## Zr5Tl in No. 38
AM05 results
D(E) averaged from about 0.2 eV below to about 0.2 eV above E_F: 1.200 states/eV per atom

## WSnS2Se2 in No. 164
rev-vdW-DF2 results
D(E) averaged from about 0.2 eV below to about 0.2 eV above E_F: 0.263 states/eV per atom

## NbVBr6 in Fm-3m, at 3 GPa
LDA results
D(E) averaged from about 0.2 eV below to about 0.2 eV above E_F: 0.693 states/eV per atom
spin polarization near E_F: -12.22 %
largest atomic spin magnetic moment: 2.097 μ_B

## MoNi3 in No. 194
LDA results
D(E) averaged from about 0.2 eV below to about 0.2 eV above E_F: 1.057 states/eV per atom

## Li3BiTe4 in I4/mmm
HSEsol results
D(E) averaged from about 0.2 eV below to about 0.2 eV above E_F: 0.687 states/eV per atom

## D022 NbPd3, pressure: 8 GPa
WC results
D(E) averaged from about 0.2 eV below to about 0.2 eV above E_F: 0.463 states/eV per atom
⟨v_F⟩: 4.622 10⁵ m/s

## Cu2GeS3 in No. 44, (001) plane strained biaxially by +1.5%
r2SCAN+D3(BJ) results
D(E) averaged from about 0.2 eV below to about 0.2 eV above E_F: 0.073 states/eV per atom

## Mn2Hg2STe3 in No. 160
LDA results
remark: not the ground state
D(E) averaged from about 0.2 eV below to about 0.2 eV above E_F: 0.113 states/eV per atom
spin polarization near E_F: 14.83 %
largest atomic spin magnetic moment: 4.436 μ_B

## Ta2SnS4Se2 in P3m1, +1.2% biaxial strain in the (0001) plane
rev-vdW-DF2 results
D(E) averaged from about 0.2 eV below to about 0.2 eV above E_F: 0.785 states/eV per atom
strain energy E_s: 2.777 meV atom⁻¹
mean in-plane stress σ_∥ (positive = tensile): 1.669 GPa

## TiCo4Pt in No. 216
LDA results
D(E) averaged from about 0.2 eV below to about 0.2 eV above E_F: 1.662 states/eV per atom
spin polarization near E_F: -59.06 %
Voigt–Reuss–Hill shear modulus: 97.74 GPa
Young's modulus (Voigt–Reuss–Hill average): 257.1 GPa
elastic stiffness c11: 355.1 GPa
elastic stiffness c12: 170.9 GPa

## HfTaC2 in No. 166
WC results
D(E) averaged from about 0.2 eV below to about 0.2 eV above E_F: 0.285 states/eV per atom
⟨v_F⟩: 7.321 10⁵ m/s

## Na5CuN2 in No. 139, uniaxial strain ∥ [001]: +0.5%
r²SCAN results
D(E) averaged from about 0.2 eV below to about 0.2 eV above E_F: 0.380 states/eV per atom
strain energy E_s: 0.213 meV atom⁻¹
uniaxial stress (tension positive): 0.572 GPa